Calculated properties

4H-silicon carbide, Ga-C pair (Ga$_{\mathrm{Si}}$–C$_{\mathrm{Si}}$), polytype 4H, total charge Q = -1, local symmetry Cs; PBEsol at r2SCAN's lattice; average distance between the defect C atom and 3 neighboring C atoms 1.648 Å